formula; space group; case; functional; remark; result
HfTa5C6; P-3m1, no. 164; neutral vacancy on the Ta sublattice (site 2 of 3), 48-atom supercell; DFT (r2SCAN); -; density of electronic states g(E) within roughly 0.4 eV on either side of the Fermi level 0.268 states/eV per atom
ordered Zr0.5Ti0.5Se2; P2/m, no. 10; Ga substituting for Ti, sublattice concentration 1/4; MACE-MPA-0 (machine-learned potential); doubtful: it includes the strain energy of another functional's geometry; energy of substitution 2.99 eV